{"formula": "LaAu intermetallic", "sg": "Cmcm", "xc": "PBEsol", "energy of formation [eV/atom]": -0.79}